{"compound": "orthorhombic AgInS2", "method": "DFT (r2SCAN)", "crystallographic density Dx [g cm⁻³]": 4.83, "signed distance to the hull of all other phases (positive above) [meV per atom]": -31, "atomisation energy per atom [eV atom⁻¹]": 3.37, "expt.": "AgInS2 (chalcopyrite, I-42d): density 5 g/cm³ (X-ray)"}
{"compound": "ZnAl2O4 spinel", "space_group": "Fd-3m", "method": "DFT (r2SCAN)", "crystallographic density Dx [g cm⁻³]": 4.62, "signed distance to the hull of all other phases (positive above) [meV per atom]": -66, "atomisation energy per atom [eV atom⁻¹]": 5.75, "expt.": "density 4.58 g/cm³ (spinel)"}
{"compound": "NaSr3Ta4O12", "space_group": "Im-3", "method": "DFT (r2SCAN)", "crystallographic density Dx [g cm⁻³]": 7.74, "signed distance to the hull of all other phases (positive above) [meV per atom]": 35, "atomisation energy per atom [eV atom⁻¹]": 6.71, "DOS at the Fermi level [per eV per atom]": 0.19}
{"compound": "Sc5Sn3O", "space_group": "P63/mcm, no. 193", "method": "r2SCAN+rVV10", "crystallographic density Dx [g cm⁻³]": 5.56, "signed distance to the hull of all other phases (positive above) [meV per atom]": 0, "atomisation energy per atom [eV atom⁻¹]": 5.17, "DOS at the Fermi level [per eV per atom]": 0.39}
{"compound": "Na8Al4Ta3NbO20", "space_group": "P21/m", "method": "DFT (r2SCAN)", "crystallographic density Dx [g cm⁻³]": 4.81, "signed distance to the hull of all other phases (positive above) [meV per atom]": 22, "atomisation energy per atom [eV atom⁻¹]": 5.88}
{"compound": "Y2GaAl5", "space_group": "I4/mmm", "method": "DFT (r2SCAN)", "crystallographic density Dx [g cm⁻³]": 4.17, "atomisation energy per atom [eV atom⁻¹]": 4.08, "DOS at the Fermi level [per eV per atom]": 0.273}
{"compound": "BaOs2Ir2B4", "space_group": "P-4, no. 81", "method": "DFT (r2SCAN)", "crystallographic density Dx [g cm⁻³]": 13.10, "signed distance to the hull of all other phases (positive above) [meV per atom]": 107, "atomisation energy per atom [eV atom⁻¹]": 6.71, "DOS at the Fermi level [per eV per atom]": 0.10}
{"compound": "Ca2MgN2", "space_group": "P21/c, no. 14", "method": "DFT (r2SCAN)", "crystallographic density Dx [g cm⁻³]": 2.81, "signed distance to the hull of all other phases (positive above) [meV per atom]": 61, "atomisation energy per atom [eV atom⁻¹]": 4.00}
{"compound": "Zr2Ti2Nb5Pb", "space_group": "P4/mmm", "method": "DFT (r2SCAN)", "crystallographic density Dx [g cm⁻³]": 8.13, "atomisation energy per atom [eV atom⁻¹]": 5.56, "DOS at the Fermi level [per eV per atom]": 1.111}
{"compound": "MgZr2H6", "space_group": "P-3m1, no. 164", "method": "DFT-PBEsol", "crystallographic density Dx [g cm⁻³]": 4.43, "signed distance to the hull of all other phases (positive above) [meV per atom]": 27, "DOS at the Fermi level [per eV per atom]": 0.15}
{"compound": "Ba5Nb5O14", "space_group": "P2/m", "method": "DFT (r2SCAN)", "crystallographic density Dx [g cm⁻³]": 6.63, "signed distance to the hull of all other phases (positive above) [meV per atom]": 67, "atomisation energy per atom [eV atom⁻¹]": 6.38, "DOS at the Fermi level [per eV per atom]": 0.17}
{"compound": "Ca5In2P6", "space_group": "Pbam, no. 55", "method": "DFT (r2SCAN)", "crystallographic density Dx [g cm⁻³]": 3.36, "atomisation energy per atom [eV atom⁻¹]": 3.82}
{"compound": "RbCrVO3F3", "space_group": "Cc, no. 9", "method": "r2SCAN+U", "crystallographic density Dx [g cm⁻³]": 3.86, "signed distance to the hull of all other phases (positive above) [meV per atom]": 11}
{"compound": "Pd2Pb4Bi5", "space_group": "I4/mmm", "method": "optB86b-vdW", "crystallographic density Dx [g cm⁻³]": 11.44, "signed distance to the hull of all other phases (positive above) [meV per atom]": 28, "DOS at the Fermi level [per eV per atom]": 0.45}
{"compound": "KSrTiTaO6", "space_group": "P4mm, no. 99", "method": "r2SCAN+rVV10", "crystallographic density Dx [g cm⁻³]": 6.09, "signed distance to the hull of all other phases (positive above) [meV per atom]": 15, "atomisation energy per atom [eV atom⁻¹]": 6.54}
{"compound": "In2ZrS5", "space_group": "P-3m1, no. 164", "method": "r2SCAN+rVV10", "crystallographic density Dx [g cm⁻³]": 4.40, "signed distance to the hull of all other phases (positive above) [meV per atom]": 27, "atomisation energy per atom [eV atom⁻¹]": 4.46}